Simulation summary

We ran DFT (PBEsol) on CuSbS2O8 [Pm] and found that its volume is 13 Å³ per atom.